First-principles data

compound; symmetry; method; transverse sound velocity v_t of the polycrystalline aggregate [km/s]; Θ_D (elastic) [K]
Sr2Mg2ZnCu3Si4; Cm; PET-OMat-S (machine-learned potential); 2.982; 370.2
TaPbSeS; C2/m; MACE-MPA-0 (machine-learned potential); 1.444; 168.8
Co4Ni4CuRu5; Pm; SevenNet-0 (machine-learned potential); 1.927; 283.3
Ca7ZnRu2O12; R32; SevenNet-l3i5 (machine-learned potential); 3.003; 429.1